DFT results

According to r2SCAN+U, Hf3V4O16 (space group P-1, No. 2) (non-spin-polarized) has a formation energy of -2.89 eV per atom.

According to r2SCAN+rVV10, NaCaSnCl5 (space group P1, No. 1) has a formation energy of -1.97 eV per atom.

According to DFT (r2SCAN), KBaTiNbO6 (space group Pm, No. 6) has a formation energy of -3.09 eV per atom.

According to r2SCAN+rVV10, Pb4MgSeS4 (space group I4/m, No. 87) has a formation energy of -0.83 eV per atom.